DFT results

When neutral Va_{Zn} (5-fold site) in tetragonal AlGa4Zn3Ca2 [P-4m2] (40-atom cell, from the pure elements) is calculated with LDA (remark: doubtful: it includes the strain energy of another functional's geometry), the energy of formation is 1.1 eV.

When neutral Va_{N} in rhombohedral Zr3N [R-3c] (32-atom cell, N-rich) is calculated with rev-vdW-DF2 (remark: doubtful: it includes the strain energy of another functional's geometry), the energy of formation is 4.2 eV.

We ran WC on a neutral vanadium-on-Li antisite defect (site 5 of 5) in β-trilithium hexafluorovanadate (60-atom cell, from the pure elements) (remark: doubtful: it includes the strain energy of another functional's geometry) and found that its energy of formation is 2.9 eV.

When neutral Va_{Nb} in rhombohedral WNb3 [R-3m] (32-atom cell, Nb-rich) is calculated with r2SCAN+SOC (remark: doubtful: it includes the strain energy of another functional's geometry), the energy of formation is 3.1 eV.

We ran MACE-MPA-0 (machine-learned potential) on neutral Va_{Ge} in trigonal FeMn4Ge3 [P-31m] (32-atom cell, from the pure elements) and found that its energy of formation is 2.0 eV.

We ran PBEsol on neutral Va_{Ni} in cubic Ga7Ni3 [Im-3m] (40-atom cell, Ga-rich) and found that its energy of formation is 0.3 eV.

We ran HSE06 on neutral Ga_{Al} (site 1 of 4) in orthorhombic Al4Ga3As6Sb [Imm2] (28-atom cell, from the pure elements) (remark: doubtful: it includes the strain energy of another functional's geometry) and found that its energy of formation is 0.3 eV.

We ran PBEsol on neutral Va_{Cd} (site 1 of 2) in trigonal Cd2MgS3 [P3m1] (24-atom cell, from the pure elements) (remark: doubtful) and found that its energy of formation is 4.2 eV.

We ran MS-B86bl on neutral Va_{Ti} (next to 6 N) in tetragonal Ti3CN2 [P4/nmm] (48-atom cell, from the pure elements) (remark: doubtful: it includes the strain energy of another functional's geometry) and found that its energy of formation is 3.2 eV.

We ran PBEsol on neutral Ge_{V} (site 1 of 5) in orthorhombic RuV12Ge3 [Pmmm] (32-atom cell, from the pure elements) and found that its energy of formation is 0.2 eV.

We ran MS-PBEl on neutral B_{i} in cubic Zr (zirconium) [Fm-3m] (27-atom cell, from the pure elements) (remark: doubtful: it includes the strain energy of another functional's geometry) and found that its energy of formation is -0.6 eV.

When a neutral Zn-on-Al antisite (next to 4 Ag, 3 Al and 5 Zn) in Ag3Zn4Al4 [P-1] (33-atom cell, from the pure elements) is calculated with HSE06 (remark: doubtful: it includes the strain energy of another functional's geometry), the energy of formation is 0.0 eV.

When neutral Va_{Te} in tetragonal Al2SrTe4 [I422] (28-atom cell, from the pure elements) is calculated with r2SCAN+rVV10 (remark: doubtful: it includes the strain energy of another functional's geometry), the energy of formation is 2.8 eV.

When neutral Va_{Mn} in tetragonal Pt6MnY [P4/mmm] (32-atom cell, from the pure elements) is calculated with HSE06 (remark: doubtful: it includes the strain energy of another functional's geometry), the energy of formation is 3.1 eV.

When a neutral Y vacancy (site 2 of 3) in Y5ZrSb6 [C2/m] (36-atom cell, from the pure elements) is calculated with PET-OMat-S (machine-learned potential), the energy of formation is 3.3 eV.

We ran PBEsol on neutral Va_{Au} in tetragonal CuAuPt4 [P4/mmm] (24-atom cell, from the pure elements) and found that its energy of formation is 1.0 eV.

When neutral Va_{Sr} (3-fold site) in orthorhombic distrontium silicide [Pnma] (24-atom cell, Sr-rich) is calculated with LDA (remark: doubtful: it includes the strain energy of another functional's geometry), the energy of formation is 2.7 eV.

We ran SevenNet-l3i5 (machine-learned potential) on neutral Va_{Sc} (next to 2 Pt) in orthorhombic In4PtIrSc2 [Amm2] (24-atom cell, from the pure elements) and found that its energy of formation is 2.0 eV.

When a neutral Si vacancy in CaPdAlSi2 [I-4m2] (45-atom cell, from the pure elements) is calculated with HSE06 (remark: doubtful: it includes the strain energy of another functional's geometry), the energy of formation is 1.3 eV.

We ran MS1 on a neutral F vacancy in a sheet of Ti2CF2 (45-atom cell, from the pure elements) (remark: doubtful: it includes the strain energy of another functional's geometry) and found that its energy of formation is 5.3 eV.

When neutral Hg_{Cd} (site 4 of 5) in triclinic ZnHg2Cd5S8 [P1] (32-atom cell, from the pure elements) is calculated with GAM (remark: doubtful: it includes the strain energy of another functional's geometry), the energy of formation is 1.3 eV.

We ran HSE06+D3(BJ) on neutral Va_{O} (site 1 of 4) in monoclinic O2I [P21/c] (24-atom cell, O-rich) (remark: doubtful: it includes the strain energy of another functional's geometry) and found that its energy of formation is 1.4 eV.

When neutral Va_{Mg} (site 3 of 3) in monoclinic In6Mg6Sr [C2/m] (26-atom cell, from the pure elements) is calculated with PBEsol (remark: doubtful), the energy of formation is 0.7 eV.

When neutral Va_{O} (next to 1 Li and 1 Ta) in trigonal Ta2Ba3LiO9 [P-3m1] (30-atom cell, from the pure elements) is calculated with LAK (remark: doubtful: it includes the strain energy of another functional's geometry), the energy of formation is -0.1 eV.